N5 Sc4 Ti1 (#139) | GGA-PBEsol (remark: without LO-TO splitting) | highest zone-center phonon 631 cm-1
Ag2 Ga1 Sc4 Zn1 (#166) | HSE06 (remark: doubtful: it includes the strain energy of another functional's geometry) | formation energy -0.4 eV/atom
HfTiN (P3m1), C substituting for N, 1 in 9 | MACE-MPA-0 (machine-learned potential) | substitution energy 1.9 eV
NbW3MoC5 (P3m1), neutral Mo vacancy, 40-atom cell | GGA-PBEsol | density of states within about 0.4 eV of the Fermi level 0.311 states/eV per atom
Co7 Mn1 (#225), neutral vacancy on the Co sublattice (next to 10 Co and 2 Mn), supercell size: 32 atoms | r²SCAN | mean outward shift of the defect site's first shell of neighbours -0.027 Å | largest shift of a host atom 0.106 Å
(10-10)-oriented Rh2 Ta3 V3 surface (#155), 10.0 Å slab | r2SCAN+SOC | density of states within about 0.2 eV of the Fermi level 1.065 states/eV per atom
Ac1 Na1 Pb2 S3 Se1 (#44) | TASK | hole mass (harmonic mean over directions) 0.526 m_e
Sr1 Zn11 (#141), Cd-for-Zn substitution (site 1 of 3), 1 of 22 replaced | r²SCAN | substitution energy 0.0 eV